Calculated properties

| Formula | Space group | Case | Functional | Remark | Theoretical VBM–CBM gap [eV] |
|---|---|---|---|---|---|
| ZrNI | - | sheet | DFT (PBEsol) | - | 1.8 |
| Sr2TiOsO6 | Fm-3m | - | WC | - | 0.0 |
| Hf3TiO8 | Cmmm | on the lattice of Hf3ZrO8 | DD-r2SCANH | - | 3.4 |
| Bi₄As₂Se₃ | No. 164 | - | GLLB-SC | - | 0.8 |
| TeSe₃O | No. 1 | under an applied pressure of 4 GPa | DFT (PBEsol) | - | 0.7 |
| C6H2B2Cl2O4 | P-1 | at 2 GPa | mTASK | - | 4.4 |
| Fe6In2SnPb3 | Imm2 | at 9 GPa | HSE12 | not the ground state | 0.0 |
| Al₇N₂P₃As₂ | No. 160 | - | hybrid DFT (HSE06) | - | 0.3 |
| Hf₃Sn₃S₂Se₁₀ | No. 8 | - | EV93 | - | 0.0 |
| HfSTe | No. 166 | under an applied pressure of 4 GPa | r2SCAN+rVV10 | - | 0.0 |
| Zr₂CrMnCo₂ | No. 63 | biaxial ε_∥ = -1.5%, (100) plane | PBEsol+DMFT | - | 0.0 |
| C₁₆H₂₈AgN₂O₂ | No. 15 | - | HSE06+D3(BJ) | doubtful: the cells may be in different spin or electronic states, so their differences needn't come from the stated change | 0.0 |